{"formula": "tetragonal NbPt₄", "sg": "I4/m", "xc": "r²SCAN", "density of states within about 0.2 eV of the Fermi level [states/eV per atom]": 0.958}
{"formula": "cubic SrAg₂In", "sg": "F-43m", "xc": "LDA", "density of states within about 0.2 eV of the Fermi level [states/eV per atom]": 0.601, "elastic constant C11 [GPa]": 64.50, "elastic constant C12 [GPa]": 66.35, "elastic constant C44 [GPa]": 6.43}
{"formula": "rhombohedral SrAg₄Sb₂", "sg": "R-3m", "case": "under uniaxial strain of +1% in the [11-20] direction", "xc": "GGA-PBEsol", "density of states within about 0.2 eV of the Fermi level [states/eV per atom]": 0.170, "energy relative to the unstrained cell [meV/atom]": 0.152, "uniaxial stress, positive in tension [GPa]": 0.219}
{"formula": "BaCu4P2", "sg": "R-3m", "xc": "optB88-vdW", "density of states within about 0.2 eV of the Fermi level [states/eV per atom]": 0.231}
{"formula": "orthorhombic La₃CuGe₃", "sg": "Imm2", "case": "under biaxial strain of -2% in the (001) plane", "xc": "r2SCAN+SOC", "density of states within about 0.2 eV of the Fermi level [states/eV per atom]": 0.748}
{"formula": "cubic IrPtGe", "sg": "F-43m", "xc": "GGA-PBEsol", "density of states within about 0.2 eV of the Fermi level [states/eV per atom]": 0.312, "mean Fermi velocity [10⁵ m/s]": 9.899, "shear modulus (Hill average) [GPa]": 78.16, "Young's modulus (Hill average) [GPa]": 211.1, "elastic constant C11 [GPa]": 382.0, "elastic constant C12 [GPa]": 161.1}
{"formula": "orthorhombic Nb₃Mo₃CuAl", "sg": "Pmm2", "xc": "GGA-PBEsol", "density of states within about 0.2 eV of the Fermi level [states/eV per atom]": 1.113}
{"formula": "MnFe2Ga3", "sg": "Cmmm", "xc": "HSE03", "density of states within about 0.2 eV of the Fermi level [states/eV per atom]": 0.360, "spin polarisation near the Fermi level [%]": -45.10, "largest spin moment on one atom [μB]": 4.051}